Calculated properties

With r²SCAN, we obtain for the TaSc4N5(010) surface (space group Immm) a surface energy per unit area of 1.44 J/m^2.

With r²SCAN, we obtain for LaSrLiTeO6 (space group Pc) a shear elastic modulus of 55 GPa and a Young's modulus E of 136 GPa.